Computed values

PbGe3C2 (P3m1), -2.25% biaxial strain in the (11-20) plane | M06-SX | calculated bandgap energy: 0.00 eV
PdAuCu3 (C2/c), +1.5% shear strain between [010] and [100] | DFT-PBEsol | calculated bandgap energy: 0.00 eV
LuY$_{2}$La$_{3}$O$_{9}$ (P3m1), under biaxial strain of -2.25% in the (10$\bar{1}$0) plane, other dimensions fixed | DFT-HSE06 | calculated bandgap energy: 4.93 eV
SiPH$_{6}$F (R3m) | HSE06+D3 | calculated bandgap energy: 6.31 eV
IrCuO4 (Cmmm) | N12 | calculated bandgap energy: 0.00 eV
NpGa3 (P4/mmm), +2.25% uniaxial strain along [110], other dimensions held | DFT-HSE06 (remark: not the ground state) | calculated bandgap energy: 0.00 eV
Ca2SnTe3 (P-3m1) | SCAN | calculated bandgap energy: 1.53 eV
SnPb$_{4}$S$_{4}$Te (I4mm) | DFT-HSE06 | calculated bandgap energy: 0.88 eV
NiPdF$_{6}$ (R$\bar{3}$), up-up-down-down spin configuration | DFT-HSE06 | calculated bandgap energy: 2.86 eV
In4AlP3Sb2 (Imm2) | DFT-HSE06 | calculated bandgap energy: 0.76 eV
Sr2HfPtO6 (C2/m), at 10 GPa | DFT-HSE06 | calculated bandgap energy: 3.62 eV
Fe$_{2}$Y$_{4}$Cd$_{3}$ (P2/m), lattice fixed to that of Mg$_{3}$Y$_{4}$Fe$_{2}$ | DFT-HSE06 | calculated bandgap energy: 0.00 eV